{"formula": "HfZr₂SiC₄", "sg": "P3m1, No. 156", "case": "(112̄0) surface, 6.9 Å film", "xc": "r²SCAN", "electron affinity [eV]": 2.53}
{"formula": "BaSr₄O₅", "sg": "C2/m, No. 12", "case": "Se_{O} defect (next to 2 Ba and 4 Sr), 4% Se", "xc": "DD-RSH-CAM", "computed widest gap near the Fermi level [eV]": 5.326, "computed gap between filled and empty levels [eV]": 5.326}
{"formula": "Ru₂CoCu", "sg": "P6̄m2, No. 187", "xc": "PET-OMat-S (machine-learned potential)", "lowest optical phonon at the zone centre (negative if imaginary) [cm⁻¹]": 99.91}
{"formula": "NbOBrI₂", "sg": "C2, No. 5", "case": "Va_{I}× defect (site 1 of 2), 30-atom cell", "xc": "r2SCAN+D3(BJ)", "net spin moment of the cell [μB]": 1}
{"formula": "YLuGe₂O₇", "sg": "C2, No. 5", "xc": "r²SCAN", "elastic Debye temperature [K]": 419.1}
{"formula": "β-Ga2Se3", "sg": "Cc", "case": "Cl substituting for Se (site 2 of 3), 1 in 30", "xc": "r2SCAN+D3(BJ)+SOC", "remark": "doubtful: it includes the strain energy of another functional's geometry", "substitution energy [eV]": 1.09}
{"formula": "ThTlTe₂Br", "sg": "P2₁/m, No. 11", "case": "(001) surface, 9.1 Å film", "xc": "r²SCAN", "electron affinity [eV]": 3.89}
{"formula": "AmCl₃", "sg": "P6₃/m, No. 176", "case": "(0001) surface, 4.1 Å film", "xc": "HSE03", "remark": "doubtful: it includes the strain energy of another functional's geometry", "surface energy [J/m2]": -0.06}
{"formula": "InSnSe3", "sg": "P-1", "case": "(001) surface, 21.6 Å film", "xc": "PBEsol", "surface energy [J/m2]": 0.39}
{"formula": "RuPtNi2Al4", "sg": "P4mm", "case": "neutral Pt vacancy, 32-atom cell", "xc": "r2SCAN+rVV10", "density of states within about 0.4 eV of the Fermi level [states/eV per atom]": 0.381}
{"formula": "Ca₃HfZr₂N₆", "sg": "C2/m, No. 12", "case": "(100) surface, 21.1 Å film", "xc": "r2SCAN+rVV10", "surface energy [J/m2]": 1.27}
{"formula": "Ta₂Te₃", "case": "Cl_{Te} defect (site 2 of 3) in a sheet, 1 in 18", "xc": "r2SCAN+SOC", "work function [eV]": 4.70}
{"formula": "Ta6VFe", "sg": "I4/mmm", "case": "neutral Fe vacancy, 32-atom cell", "xc": "r2SCAN+rVV10", "density of states within about 0.4 eV of the Fermi level [states/eV per atom]": 1.053}
{"formula": "Mg₂Zn₃Al", "sg": "R3̄m, No. 166", "case": "Va_{Mg}× defect, 24-atom cell", "xc": "WC", "density of states within about 0.4 eV of the Fermi level [states/eV per atom]": 0.318}
{"formula": "Ir4Cu", "sg": "I4/m", "case": "Au substituting for Cu, 1 in 8", "xc": "r2SCAN+SOC", "density of states within about 0.4 eV of the Fermi level [states/eV per atom]": 0.902}
{"formula": "rocksalt CaO", "case": "Si_{O} defect, 1 in 16", "expt.": "undoped CaO (Fm-3m): band gap 7.03 eV", "xc": "LDA", "remark": "doubtful", "computed widest gap near the Fermi level [eV]": 1.406}